First-principles data

According to SevenNet-l3i5+D3(BJ) (machine-learned potential), SnGeSi4N8 (Pm) has a lowest optical phonon frequency at Γ (imaginary shown as negative) of 82.84 cm⁻¹.
At the DFT (PBEsol) level, α-B (ε = +1.5% along [1-100], all other strain components zero) shows a lowest optical phonon frequency at Γ (imaginary shown as negative) of 488.2 cm⁻¹.
At the PET-OMat-S (machine-learned potential) level, Ga4Ni3 (C2/m) shows a lowest optical phonon frequency at Γ (imaginary shown as negative) of 81.51 cm⁻¹.
According to optB88-vdW, GeSSe (P3m1) has a lowest optical phonon frequency at Γ (imaginary shown as negative) of 140.0 cm⁻¹.
At the PET-OMat-S (machine-learned potential) level, La2MnFeO6 (R-3) shows a lowest optical phonon frequency at Γ (imaginary shown as negative) of -371.7 cm⁻¹.
According to DFT (PBE), TaPb2ScO6 (Amm2) (+2% biaxial strain parallel to (001), zero out-of-plane strain) has a lowest optical phonon frequency at Γ (imaginary shown as negative) of 36.46 cm⁻¹.
At the RPBE level, cubic PbRbI3 shows a lowest optical phonon frequency at Γ (imaginary shown as negative) of -30.68 cm⁻¹.
According to PET-OMAD-S+D3(BJ) (machine-learned potential), ordered Sc0.75Al0.25N (P4/mmm) has a lowest optical phonon frequency at Γ (imaginary shown as negative) of 152.2 cm⁻¹.
According to MACE-MPA-0 (machine-learned potential), NbBiBa2O6 (I4/m) has a lowest optical phonon frequency at Γ (imaginary shown as negative) of -44.18 cm⁻¹.
According to SevenNet-l3i5+D3(BJ) (machine-learned potential), Y2O2Te (I4/mmm) has a lowest optical phonon frequency at Γ (imaginary shown as negative) of 65.20 cm⁻¹.
At the r2SCAN meta-GGA level, ordered Hg0.25Cd0.75S0.5Se0.5 (P3m1) shows a lowest optical phonon frequency at Γ (imaginary shown as negative) of 22.81 cm⁻¹.
According to SevenNet-l3i5 (machine-learned potential), YIn2AlO6 (R3) (on the lattice of ScIn2AlO6) has a lowest optical phonon frequency at Γ (imaginary shown as negative) of 141.0 cm⁻¹.